Computed values

formula	symmetry	system	theory	remark	result
FeAl3C3	R3m	-	DFT-r2SCAN	-	incompressibility 161 GPa
Ni4Pd3Cu	P4/mmm	(104) surface plane	DFT-r2SCAN	-	vacuum work function 4.79 eV
MnRh3Sb4	P2/m	-	r2SCAN+rVV10	-	V/N 19.8 Å³ per atom
ScMoBe4	P6_3/mmc	-	DFT-r2SCAN	-	incompressibility 127 GPa
Sc3C4	C2/m	-	DFT-r2SCAN	-	ρ 3.60 g/cm^3; cohesion energy 6.63 eV atom⁻¹; electronic DOS g(EF) 0.273 per eV per atom
BaAg2MnO6	P1	-	DFT-r2SCAN	-	V/N 14.7 Å³ per atom
Ga9B4	C2/m	no spin	DFT-r2SCAN	-	ρ 5.28 g/cm^3; cohesion energy 3.78 eV atom⁻¹; electronic DOS g(EF) 0.181 per eV per atom
YGeRuO6	P312	-	DFT-r2SCAN	-	maximum local magnetic moment 1.56 μB; volume magnetization μ0M 0.00 T; energy change from FM to the most stable non-FM ordering -34 meV per magnetic atom
Sb2Po2Se	R-3m	-	r2SCAN+D4	-	ρ 7.58 g/cm^3; energy above the lowest-energy combination of other phases -12 meV per atom; electronic DOS g(EF) 0.00 per eV per atom
LaNbS3	Pnma	-	r2SCAN+rVV10	-	shear modulus of elasticity 43 GPa; Young's modulus E 111 GPa
Rb3Y2(AsO4)3	R-3c	-	DFT-r2SCAN	-	ρ 4.05 g/cm^3; energy above the lowest-energy combination of other phases 35 meV per atom; cohesion energy 4.96 eV atom⁻¹
Mo6Co5Si7	Cmcm	-	DFT-r2SCAN	-	incompressibility 271 GPa
GdV	P-3m1	-	DFT-r2SCAN	-	theoretical band gap 0.00 eV
Zr2AlSb2	P-4c2	-	r2SCAN+rVV10	-	maximum local magnetic moment 0.33 μB; volume magnetization μ0M 0.11 T; absolute DOS spin polarization at EF 12 %; energy change from FM to the most stable non-FM ordering 8.3 meV per magnetic atom
ZnHfN	Pmm2	-	DFT-r2SCAN	-	V/N 12.8 Å³ per atom
Zr5FeAu2	Cmcm	-	DFT-r2SCAN	-	theoretical band gap 0.00 eV
Nb2V4O9	P3_1	-	DFT-HSE06	-	theoretical minimum direct band gap 1.07 eV
MoPt3P5	Pca2_1	-	r2SCAN+rVV10	-	V/N 15.5 Å³ per atom
Y3N	P-3m1	-	DFT-r2SCAN	-	maximum local magnetic moment 0.34 μB; volume magnetization μ0M 0.00 T; absolute DOS spin polarization at EF 0.00 %; energy change from FM to the most stable non-FM ordering -11 meV per magnetic atom
SrHI	P4/nmm	(001) surface	DFT-r2SCAN	-	IP 6.59 eV
CoIBr	I2_12_12_1	-	DFT-HSE06	-	theoretical band gap 3.23 eV
BiS2	C2/m	-	a learned potential, on a structure that the potential relaxed and DFT didn't	-	V_MLIP (MLIP-relaxed geometry, not DFT-relaxed) 26.11 Å³ per atom; energy of formation ΔEf from a machine-learned interatomic potential at the geometry optimized with that potential rather than DFT -0.205 eV atom⁻¹; energy relative to competing phases from a machine-learning potential, on a geometry optimized with the potential but not with DFT 53 meV per atom
Ca3YTe4	C2/m	-	DFT-r2SCAN	the crystal is unstable	energy of decomposition releasing solid tellurium 2.54 eV per Te atom
Th3Mn9Fe2B4	P6/mmm	-	DFT-r2SCAN	-	ρ 8.85 g/cm^3; energy above the lowest-energy combination of other phases 66 meV per atom; cohesion energy 4.64 eV atom⁻¹; electronic DOS g(EF) 0.73 per eV per atom